formula & system & functional & remark & result \\
\hline
Pt(111) without adsorbates & one impact of a neutral 14.3 eV Xe atom, projectile launched 45° from the normal, aimed to miss one top-layer platinum atom by 0.44 Å and another by 1.89 Å, 0 K substrate & r2SCAN molecular dynamics & not checked against measurements; one trajectory, not a mean & number of substrate bonds left broken 0.00 \\
single MoS$_2$ sheet & one impact of a neutral 5 eV Cl atom, incident along the normal, aimed at a point 0.1 Å from the highest Mo atom, on a line that passes 1.77 Å from S at the top and 1.80 Å from S at the top, slab at 0 K & r2SCAN molecular dynamics & not checked against measurements; one trajectory, not a mean & number of substrate bonds left broken 0.00 \\
W(100) without adsorbates & one impact of a neutral 15 eV He atom, incident along the normal, on a line that passes 1.86 Å from W at the top and 1.99 Å from W at the top, slab at 0 K & r2SCAN molecular dynamics & not checked against measurements; one trajectory, not a mean & number of substrate bonds left broken 0.00 \\
clean Si$_{0.5}$Ge$_{0.5}$(100) p(2x2) slab with tilted dimers & one impact of a neutral 25 eV Ar atom, incident along the normal, aimed at a point 0.1 Å from the highest Si atom, on a line that passes 0.10 Å from Si 0.9 Å below the top and 1.97 Å from Ge 3.1 Å below the top, slab at 0 K & r2SCAN molecular dynamics & not checked against measurements; one trajectory, not a mean & number of the slab's bonds left broken (between the atoms that remain, after relaxing) 10; number of new bonds in the slab (between the atoms that remain, after relaxing) 13 \\
bare m-HfO$_2$($\bar{1}$11) surface & one impact of a neutral 15 eV Ar atom, incident along the normal, aimed at a point 0.1 Å from the middle of the widest gap between the top atoms, on a line that passes 0.30 Å from O 2.0 Å below the top and 1.78 Å from Hf 1.5 Å below the top, slab at 0 K & r2SCAN molecular dynamics & not checked against measurements; one trajectory, not a mean & number of substrate bonds left broken 0.00 \\
amorphous SiO$_2$ slab bearing 1.4 free OH groups per square nanometer & one impact of a neutral 15 eV Ar atom, incident along the normal, aimed at a point 0.1 Å from the middle of the widest gap between the top atoms, on a line that passes 0.78 Å from O 3.4 Å below the top and 1.48 Å from Si 3.7 Å below the top, slab at 0 K & r2SCAN molecular dynamics & not checked against measurements; one trajectory, not a mean; a learned potential made the glass & number of substrate bonds left broken 0.00 \\
(0001) surface of graphite & one impact of a neutral 14 eV Ar atom, projectile launched 45° from the normal, aimed to miss one top-layer carbon atom by 1.90 Å and another by 1.47 Å, 0 K substrate & r2SCAN molecular dynamics & not checked against measurements; one trajectory, not a mean & number of substrate bonds left broken 0.00 \\
Mo(110) without adsorbates & one impact of a neutral 5 eV H atom, incident along the normal, on a line that passes 0.87 Å from Mo at the top and 0.84 Å from Mo 2.1 Å below the top, slab at 0 K & r2SCAN molecular dynamics & not checked against measurements; one trajectory, not a mean; leaves out the loss to the electrons, which may be larger & number of substrate bonds left broken 0.00 \\